First-principles data

Q: What does r²SCAN-D4/SMD//B3LYP-D4 with no outer waters give for the aqueous conversion of [Y(C2H7O7P2)(H2O)6]²⁺ (square antiprismatic, singlet, ligand bound by 2 phosphoryl O, protonated at alcohol O and phosphoryl O ×3) to [Y(C2H7O7P2)(H2O)7]²⁺ (dodecahedral, singlet, ligand bound by 1 phosphoryl O, protonated at alcohol O and phosphoryl O ×3) (balanced by liquid water; ligand, in any protonation state: 1-hydroxyethane-1,1-diphosphonate) (remark: not checked against measurements)?
A: The change in standard Gibbs free energy at 25 °C is 2.0 kJ/mol.

Task: estimate the optB86b-vdW on r²SCAN geometries result for interstitial Pd (Pd$_{i}$) diffusion in ZrN (zirconium(III) nitride) (Fm$\bar{3}$m) (remark: not checked against measurements).
Answer: migration energy for three-dimensional diffusion 0.73 eV, solution energy at the highest saddle point, relative to bulk Pd 8.95 eV, energy of the true interstitial relative to the lowest-energy configuration, in which it occupies a host site 0.64 eV and migration barrier for purely interstitial diffusion, without occupying a host lattice site 0.11 eV

Q: What does hybrid DFT (HSE06) give for H interstitial defect in amorphous SnO$_2$ (averaged over samples, E$_F$ at the CBM, relative to ½H$_2$) (remark: a learned potential made the glass; not checked against measurements)?
A: The formation energy of the most favorable site in the +1 charge state is -1.87 eV and the formation energy E$_f$ at the most favorable site for charge -1, with the -1 state restricted to the hydride is 0.71 eV.

Q: What does DFT (PBEsol) give for perovskite-type BaTiO$_3$ in which lanthanum replaces 4 of the barium atoms and gallium replaces 4 of the titanium atoms in 8 formula units (single quasirandom supercell relaxed to zero stress, Cc, pseudocubic axes ordered a ≤ b ≤ c) (remark: not checked against measurements; the cell is polar, so this may be a frozen ferroelectric's response; includes local shifts around the defects)?
A: The ionic polarization calculated from formal charges is 6.5 μC/cm2.

Task: estimate the PBEsol ΔSCF on r²SCAN+rVV10 geometries result for an O atom (in C12H28HfO4; bonded to C and Hf, and to Si of the surface) of reacted Hf(OiPr)4 (split into C9H21HfO3 (on O) and C3H7O (on Si)) on amorphous SiO2 with 4.1 OH per nm² (coverage 0.34 per nm²) (remark: not checked against measurements; one small patch, and a learned potential made the glass; the surface is metastable, as it has a lower form; other products may be lower).
Answer: core-level O 1s binding-energy shift (relative to O bonded to C and Hf in gaseous Hf(OiPr)4) 1.58 eV

Task: estimate the RPBE result for Si solute at a Σ27 [1$\bar{1}$0](115) symmetric tilt GB in FCC Cu (Γ = 1/1.00 atoms/nm²) (remark: the same calculation in r2SCAN missed its lab check).
Answer: minimum segregation energy over all sites, relative to a substitutional site in bulk Cu (negative if bound) -0.11 eV

Task: estimate the DFT (r2SCAN) result for Ru at the Σ9 (114)[1-10] symmetric tilt grain boundary in fcc Rh (substituting on the most open Rh site, one solute atom per 1.23 nm²) (remark: this method missed its lab check).
Answer: segregation energy relative to a substitutional site in bulk Rh (negative = favorable segregation) 0.15 eV

Task: estimate the DFT (LDA) result for Al–Ti co-doped polar o-phase Hf$_{0.5}$Zr$_{0.5}$O$_2$ (Pca2_1) with Al on 6.25% and Ti on 3.12% of cation sites, compensated by vacancies on 1.56% of O sites (stress-free, single Zr$_{15}$Hf$_{14}$Al$_2$TiO$_{63}$ special quasirandom structure, collective polarization reversal through the nonpolar tetragonal intermediate) (remark: not checked against measurements; the tetragonal structure is distorted).
Answer: ferroelectric switching energy barrier 55.6 meV per formula unit, energy difference between the reversed and initial states at fixed dopant positions 40.8 meV per formula unit and spontaneous polarisation along c, taken as half the switched charge 47.6 μC/cm2

Task: estimate the result of a collision-limit estimate on CCSD(T)//PBE0-D3(BJ) for the gas-phase reaction Pt(C5Me5)Me3 → PtMe3 + C5Me5 (remark: not checked against measurements).
Answer: log10 of the upper limit to the high-pressure-limit rate constant (s⁻¹) at 200 °C -16.1, log10 of the upper limit to the high-pressure-limit rate constant (s⁻¹) at 300 °C -9.7 and log10 of the upper limit to the high-pressure-limit rate constant (s⁻¹) at 400 °C -5.2

Q: What does r²SCAN+rVV10 give for InMe3 adsorbed on GaN(0001), with H on three in four of the top Ga atoms (molecularly adsorbed at 0.95 per nm²) (remark: the slab has an unscreened polarization field; at best metastable, as a reacted form is lower in r2SCAN+rVV10; a bond of the surface opens)?
A: The adsorbate charge state from Bader charge analysis (net charge, electron gain negative) is 0.18 e and the adsorption-induced vacuum level shift is -1.40 eV.

Q: What does PBE0-D3(BJ)/SMD//B3LYP-D4 give for HF-induced Si–C bond scission in Si(OH)$_3$–CH$_3$ (low-k OSG cluster model) in water (6 added explicit waters, c(etchant) = 1 mol/L, associative path instead of the lowest path located) (remark: this method missed its lab check)?
A: The effective activation Gibbs energy at 25 °C (maximum rise above the lowest preceding minimum, reactants included) is 167.7 kJ/mol.

Q: What does HISS give for an In vacancy near the In-terminated InP(001)/Al$_2$O$_3$ interface (IF 1, upper cation-terminated (001) InP face against Al$_2$O$_3$, depth 6.5 Å in InP, NN: 4 P) (remark: one site in one model; the defect moves or rebonds away from this site; not converged with the cell's size; the same calculation in HSE06 missed its lab check)?
A: The U_eff (q = 0) is 0.03 eV.

Q: What does ωB97X-D3(BJ) give for gaseous Ta(HCOO)(CH3)2Cl2?
A: The permanent electric dipole moment (μ) is 0.41 D.

Task: estimate the hybrid DFT (HSE06) result for a vacancy on the O sublattice adjacent to a substitutional Si impurity at the Hf site in monoclinic hafnium(IV) oxide (O site in a shell of 3 Hf, mean radius 2.08 Å, charge states +2 and +1 with net moments of 0 μB and 1 μB respectively) (remark: one charge is never the lowest (negative U); the host also self-traps holes; such energies were too low in their lab check).
Answer: vertical emission energy for radiative hole capture at charge state +1 2.84 eV and vertical optical ionization energy, hole to the valence band, initial charge state +2 5.56 eV

Q: What does harmonic transition-state theory on optB88-vdW//rev-vdW-DF2 give for the surface reaction H$_2$O_ads → OH_ads + H_ads on Mo(110) with 1.8 × 10¹⁴ cm⁻² of preadsorbed CH$_2$CHCHCH$_2$ (A = 1.12 nm²) (remark: the same calculation in rev-vdW-DF2 missed its lab check on clean surfaces' barriers; the layer has a lower arrangement that the search missed)?
A: The log10 k$_f$(200 °C) in s⁻¹ is 10.1, the log10 k$_f$(300 °C) in s⁻¹ is 10.4, the log10 k$_f$(400 °C) in s⁻¹ is 10.7 and the log₁₀(k_−1/s⁻¹), reverse step, per site with θ = 1 for each reacting adsorbate, T = 300 °C is -2.6.

Q: What does DFT (r2SCAN) give for a N interstitial adjacent to a substitutional Y impurity at the Al site in AlN (aluminium nitride) (charge state +3)?
A: The q$_{Bader}$(N) for one atom 1.2 Å from the defect center is -0.92 e, the q$_{Bader}$(N) for one atom 1.4 Å from the defect center is -0.41 e, the q$_{Bader}$(Al) for one atom 2.4 Å from the defect center is 2.39 e, the q$_{Bader}$(N) for one atom 2.5 Å from the defect center is -1.39 e, the q$_{Bader}$(N) for one atom 2.6 Å from the defect center is -2.24 e and the mean QTAIM charge q(Al) of 2 atoms 2.7 Å from the centre of the defect is 2.40 e.

Q: What does RPBE ΔSCF on r²SCAN+rVV10 geometries give for a C atom (in CH3Al; bonded to 3 H and Al) of reacted AlMe3 (split into CH3Al (on Pt) and 2 × CH3 (on Pt)) on clean Pt(111) (areal coverage of 0.94 per square nanometer) (remark: its lab check passed, but had no case like this; other products may be lower)?
A: The C 1s core-level binding energy (CLBE, Fermi-level reference, aligned to one measured peak) is 283.36 eV.

Task: estimate the harmonic transition-state theory on RPBE//rev-vdW-DF2 result for the reaction SiH3N(CH3)2* → SiH2N(CH3)2* + H* on Si-terminated MnP-type RhSi(011) (axes b < a < c) precovered with 7.6 Cl per nm² (1.58 nm² cell) (remark: the layer rearranges into a higher form than its reference, and a lower one may exist; may be too fast, as any rise to the separated fragments isn't counted).
Answer: log10(reaction probability per collision from the gas) at 300 °C, site blocking by the layer ignored -18.3

Task: estimate the r²SCAN ΔSCF on HSE06 geometries result for an O atom (bonded to 1 Zr at 2.05 Å and 2 Hf at 2.11 to 2.13 Å; 5.1 Å from the defect's centre; 2.8 Å into the amorphous Hf0.5Zr0.5O2 from the interface) at an O vacancy (charge 0; 5.6 Å into the amorphous Hf0.5Zr0.5O2 from the interface) in a stack of a-Hf$_{0.5}$Zr$_{0.5}$O$_2$ on a-SiO$_2$ (remark: atoms' shifts narrowly missed their lab check; one small model of the interface; includes a wider rearrangement of the stack).
Answer: O 1s BE shift (reference: mean peak position inside the amorphous Hf$_{0.5}$Zr$_{0.5}$O$_2$, defect absent) -0.02 eV

Task: estimate the DFT (r2SCAN) result for an O atom (bonded to 2 In and 1 Zn; 2.90 Å from the defect) at interstitial H (charge -1; as a hydroxyl; nearest metals In at 2.4 Å, In at 2.5 Å, Zn at 2.6 Å, In at 2.7 Å and In at 2.8 Å) in amorphous In-Zn oxide (In:Zn = 2:1) (remark: not checked against measurements; a learned potential made the glass; it may ionize in a larger cell; metals trap two of the electrons, and in HSE06 such forms are almost never as stable as charge +1; includes a lasting rearrangement of the glass; without the cell's charged background, about 0.2 eV higher per unit of positive charge; with the core hole its sign may differ).
Answer: O 1s binding energy shift in the initial-state approximation, relative to the O mean in the pristine film -0.40 eV and initial-state oxygen 1s core-electron binding energy minus that of the same atom without the defect -0.23 eV

Task: estimate the LAK on r²SCAN geometries result for an O atom (bonded to 1 In and 3 Zn; 3.65 Å from the defect) at an O vacancy with one H 2.9 Å away (charge -1; as H on metal; the missing O was bonded to 4 Zn; the metals nearest to the vacant site are Zn at 1.1 Å, Zn at 1.6 Å, Zn at 2.2 Å, Zn at 3.2 Å and Zn at 3.3 Å) in amorphous In-Ga-Zn oxide (In:Ga:Zn = 1:1:4) (remark: such values missed their lab check; a learned potential made the glass; metals trap two of the electrons, and in HSE06 such forms are almost never as stable as charge +1; includes a lasting rearrangement of the glass).
Answer: ¹⁷O quadrupole coupling constant (C_Q) 1.61 MHz

Task: estimate the DD-PBE0 on HSE06 geometries result for a substitutional N impurity at the C site adjacent to a substitutional Mg impurity at the Si site in 4H-carborundum (4H polytype, charge +1, spin 1, on the hexagonal site of C and the quasi-cubic site of Si, about Cs symmetry, nucleus: C with 3 Si at 1.85 to 1.86 Å and 1 Mg at 2.14 Å, 3.4 Å from the atom with the most spin).
Answer: ¹³C isotropic hyperfine parameter a$_{iso}$ 15.5 MHz, anisotropic ¹³C HFC A$_{aniso}$ (A∥ = A$_{iso}$ + 2A_aniso) 15.3 MHz and net unpaired spin inside the atomic Voronoi polyhedron 0.327 electrons

Task: estimate the rev-vdW-DF2 result for the band of the N-H stretch of NH bonded to two Si (2 modes per cell) at the reacting site after the step N-H* + HfCl4 → N-HfCl3* + HCl on β-Si3N4(10-10) with 4.5 NH2 and 4.5 NH per nm² (1.3 nm² cell) (remark: the product may have lower forms).
Answer: mean length of the bonds involved in the stretch 1.020 Å

Task: estimate the DFT (r2SCAN) result for Ga-site As at the Ga core of the 90° Lomer dislocation in GaAs (gallium monoarsenide) (F$\bar{4}$3m) (Burgers vector 1/2⟨110⟩, line along ⟨110⟩, glide plane (001), core structure: 5/7 ring, one defect per 16.0 Å of line) (remark: the crystal between the cell's cores is strongly sheared).
Answer: distance between arsenic and its closest atom in the bulk, charge +1 2.55 Å, net charge on the arsenic atom from Löwdin population analysis, for the bulk defect with total charge +1 0.22 e and local magnetic moment of As in the bulk host, charge state +1 (Hirshfeld partitioning) 0.07 μB